Simulation summary

Compound, System, Theory, Remark, Result
Cr at the (11-21)[1-100] symmetric tilt grain boundary of hcp Ru, "solute on the Ru site 0.7 Å away from the interface plane, boundary area of 0.84 nm² per solute atom", r2SCAN, this method missed its lab check, "dopant or impurity segregation energy, bulk Ru substitutional site as zero (negative if trapped) -0.24 eV"
Sn at the coincidence interface of Ru(0001) with Si-terminated 3C-SiC(111), "one solute atom per 0.76 nm², matched at 4:3 surface cells, rotated by 30°, SiC strained by 1.4% and 1.4%", PBEsol, "not checked against measurements; an idealized interface, with no sites tried inside the SiC", min E_seg vs. substitutional solute in bulk Ru (E_seg < 0: segregation favored) -0.77 eV
Pd at the coincidence interface of Ru(0001) with β-Si3N4(0001), "substitutional at the most loosely packed Ru site, 1.58 nm² per solute, 25:3 supercell matching, rotation 30°, in-plane strain in Si3N4 of 2.6% and 2.6%", r2SCAN, "not checked against measurements; an idealized interface, with no sites tried inside the Si3N4", "dopant or impurity segregation energy, bulk Ru substitutional site as zero (negative if trapped) -0.87 eV"
Re dopant at the coincident-lattice interphase boundary between Ru(0001) and body-centred cubic Ta(110), "solute coverage 1 atom per 0.76 nm², 6:5 coincidence cell, 19.5° rotation, Ta strained 0.2% and -1.8%", r2SCAN, "not checked against measurements; an idealized interface, with no sites tried inside the Ta", min E_seg vs. substitutional solute in bulk Ru (E_seg < 0: segregation favored) -0.05 eV
chromium segregated at the Ru(0001)∥Ta-terminated WC-type TaN(0001) coincidence interface, "substitutional at the most loosely packed Ru site, 1.01 nm² per solute, 16:13 supercell matching, rotation 13.9°, in-plane strain in TaN of 2.2% and 2.2%", r2SCAN, "not checked against measurements; an idealized interface, with no sites tried inside the TaN", "dopant or impurity segregation energy, bulk Ru substitutional site as zero (negative if trapped) 0.10 eV"
Sn dopant at the coincidence-matched Ru(0001)–Ti(0001) heterointerface, "most open Ru lattice site, one substitutional solute per 1.01 nm² of interface, 16:13 surface-cell coincidence, 13.9° rotation between lattices, Ti strain 2.2% / 2.2%", r2SCAN, "not checked against measurements; an idealized interface, with no sites tried inside the Ti", "dopant or impurity segregation energy, bulk Ru substitutional site as zero (negative if trapped) -0.39 eV"